Formula & Symmetry & Theory & Debye temperature from elastic constants [K] \\
\hline
Cd$_2$TiSe$_2$S$_2$ & Fmm2, orthorhombic & PBEsol & 178.0 \\
WSiGe & P3$_2$12, trigonal & HSE06 & 489.5 \\
Ga$_2$Al$_2$AsSb$_3$ & P3m1, trigonal & LDA & 287.5 \\
ordered RhCd$_{0.5}$Hg$_{1.5}$ & Cmmm, orthorhombic & PBEsol & 221.2 \\